Calculated properties

- ordered W0.5Mo0.5 in Cmmm: rSCAN (remark: doubtful) density of states within about 0.4 eV of the Fermi level 0.510 states/eV per atom
- titanium iridium oxide (TiIrO4) in P-421m, In_Ti defect, 1 in 4: GGA-PBEsol density of states within about 0.4 eV of the Fermi level 0.384 states/eV per atom
- intermetallic TiNi2AuZn2 in P4mm, B_i^{0} defect, 24-atom cell: GGA-PBE density of states within about 0.4 eV of the Fermi level 0.624 states/eV per atom
- Hf3TaS3Se5, Cl_S defect (site 3 of 3) in a sheet, 16.7% Cl: DFT-LDA density of states within about 0.4 eV of the Fermi level 0.311 states/eV per atom
- ordered In0.5Ga0.5 in Pm-3m, Zn_Ga defect, 1 in 16: r²SCAN (remark: doubtful) density of states within about 0.4 eV of the Fermi level 0.441 states/eV per atom
- hafnium tungsten oxide (HfW3O8) in C2/m: LAK density of states within about 0.4 eV of the Fermi level 0.400 states/eV per atom
- HfSnTe2S2 in P2/m: PBE+D3(BJ) density of states within about 0.4 eV of the Fermi level 0.309 states/eV per atom, energy of mixing from HfSnS4 and HfSnTe4 in the P2/m structure -16.86 meV/atom
- Ag3Bi in Pm-3m, Pb substituting for Bi, 1 in 8: TPSS density of states within about 0.4 eV of the Fermi level 0.290 states/eV per atom
- hafnium niobium oxide (HfNb3O8) in C222: GGA-PBE (remark: doubtful) density of states within about 0.4 eV of the Fermi level 0.702 states/eV per atom
- Y2PBr2Cl in P4/mmm: GGA-PBE (remark: doubtful) density of states within about 0.4 eV of the Fermi level 0.234 states/eV per atom
- lanthanum copper nickel oxide (La4CuNiO8) in Cmmm: WC (remark: doubtful) density of states within about 0.4 eV of the Fermi level 0.368 states/eV per atom, spin polarisation near the Fermi level -44.71 %
- SnCdSeTe in R3m, Sn_Se^{0} defect, 28-atom cell: revPBE density of states within about 0.4 eV of the Fermi level 0.230 states/eV per atom
- Ti3Se4Te2 in P-3m1, neutral Ti vacancy (next to 6 Te), 36-atom cell: PBE+D3(BJ) density of states within about 0.4 eV of the Fermi level 0.465 states/eV per atom
- ordered Hf0.5Ti0.5Si2 in Amm2: r²SCAN density of states within about 0.4 eV of the Fermi level 0.249 states/eV per atom
- intermetallic AuAg2 in P-3m1, In_Ag defect, 25% In: LDA+SOC density of states within about 0.4 eV of the Fermi level 0.304 states/eV per atom
- palladium indium antimonide (Pd2InSb) in P4/mmm, Al_Sb defect, 25% Al: GGA-PBEsol density of states within about 0.4 eV of the Fermi level 0.346 states/eV per atom
- hexagonal zirconium monoxide: GGA-PBEsol density of states within about 0.4 eV of the Fermi level 0.105 states/eV per atom
- TiSi (titanium monosilicide) in Cmmm, under +1.2% of biaxial strain in the (100) plane: r²SCAN density of states within about 0.4 eV of the Fermi level 0.559 states/eV per atom
- zirconium tantalum boride (ZrTaB4) in P6/mmm, Vac_Ta^{0} defect, 24-atom cell: r²SCAN density of states within about 0.4 eV of the Fermi level 0.121 states/eV per atom
- CaSn2CuO4 in P4mm: r²SCAN+D3(BJ) (remark: doubtful) density of states within about 0.4 eV of the Fermi level 0.230 states/eV per atom
- ordered Ta0.5Nb0.5P in Cm: r²SCAN+SOC density of states within about 0.4 eV of the Fermi level 0.183 states/eV per atom
- titanium rhenium silicide (TiReSi) in P-62m, Vac_Si^{0} defect (6-fold site), 27-atom cell: AM05 density of states within about 0.4 eV of the Fermi level 0.582 states/eV per atom
- tantalum tungsten molybdenum sulfide (TaWMo2S8) in P-6m2, Vac_S^{0} defect (site 4 of 4), 36-atom cell: PBE+D3(BJ) (remark: doubtful) density of states within about 0.4 eV of the Fermi level 0.213 states/eV per atom
- intermetallic Mo2Pt3Au3 in P4mm: DFT-LDA density of states within about 0.4 eV of the Fermi level 1.555 states/eV per atom